Computed values

ZrCoSi (P4/nmm) was studied in r2SCAN meta-GGA, where its E_form equals -0.81 eV/atom.
HfZr₄Ag (P4/mmm) was studied in HSE06 hybrid DFT (remark: doubtful: it includes the strain energy of another functional's geometry), where its E_form equals 0.01 eV/atom.
Sc₄Mn₄Pb₃Si (I4mm) was studied in r2SCAN+rVV10, where its E_form equals -0.40 eV/atom.
Li2Cu2TiS4 (I-42m) was studied in DFT (PBEsol), where its E_form equals -1.04 eV/atom.